DFT results

When Rh5 Ti1 Zr2 in Pbam is calculated with r²SCAN, the shortest Ti–Rh distance is 2.57 Å and the shortest Zr–Rh distance is 2.70 Å.
We ran r²SCAN on Hf1 N2 Zn1 in I-42d and found that its shortest Hf–N distance is 2.05 Å and its shortest Zn–N distance is 2.07 Å.
When Cr1 Mg6 O8 Zn1 in P4/mmm is calculated with r²SCAN+U, the shortest Mg–O distance is 2.07 Å, the shortest Cr–O distance is 2.12 Å and the shortest Zn–O distance is 2.12 Å.
When Ag2 Ba1 S2 Se2 Si1 in C2 is calculated with r²SCAN+rVV10, the shortest Si–S distance is 2.12 Å, the shortest Si–Se distance is 2.27 Å, the shortest Ag–S distance is 2.58 Å and the shortest Ba–S distance is 3.28 Å.
When Hf1 Mn1 Rh2 in P4/mmm is calculated with r²SCAN, the shortest Mn–Rh distance is 2.73 Å and the shortest Hf–Rh distance is 2.75 Å.
When Sr2Pd4Zn3Sn in P-4m2 is calculated with r²SCAN, the shortest Pd–Zn distance is 2.54 Å, the shortest Pd–Sn distance is 2.65 Å and the shortest Sr–Zn distance is 3.33 Å.
We ran r²SCAN+rVV10 on Sr2Eu2P2O in I4/mmm and found that its shortest Eu–O distance is 2.36 Å, its shortest Sr–O distance is 2.75 Å and its shortest Sr–P distance is 3.06 Å.
When As1 Cu2 Pd2 in C2/c is calculated with r²SCAN, the shortest Cu–As distance is 2.43 Å and the shortest Pd–As distance is 2.53 Å.
When Br2 Cu1 S6 in P-1 is calculated with r²SCAN+rVV10, the minimum S–S interatomic distance is 2.06 Å, the shortest Cu–S distance is 2.32 Å and the shortest Cu–Br distance is 2.43 Å.
We ran r²SCAN on Cu1 Hf5 Sn3 in P63/mcm and found that its shortest Hf–Cu distance is 2.66 Å, its minimum Hf–Hf interatomic distance is 2.90 Å and its shortest Hf–Sn distance is 2.93 Å.
When MgCr6Ge6 in Amm2 is calculated with r²SCAN, the minimum Cr–Cr interatomic distance is 2.54 Å, the shortest Cr–Ge distance is 2.55 Å, the minimum Ge–Ge interatomic distance is 2.66 Å and the shortest Mg–Ge distance is 2.78 Å.
We ran r²SCAN+rVV10 on Cl6 Rb1 Ta1 in R-3m and found that its shortest Ta–Cl distance is 2.35 Å and its shortest Rb–Cl distance is 3.50 Å.
When LaS in P63/mmc is calculated with r²SCAN+rVV10, the shortest La–S distance is 2.95 Å.
We ran r²SCAN on Ba2 Mg3 Sr3 in Immm and found that its shortest Sr–Mg distance is 3.60 Å and its shortest Ba–Mg distance is 3.71 Å.
When Br2 I1 Ti1 in Amm2 is calculated with r²SCAN+U+rVV10, the shortest Ti–Br distance is 2.58 Å and the shortest Ti–I distance is 2.80 Å.
We ran r²SCAN on Ca2 O6 Rh1 Sn1 in P21/c and found that its shortest Rh–O distance is 1.99 Å, its shortest Sn–O distance is 2.05 Å and its shortest Ca–O distance is 2.31 Å.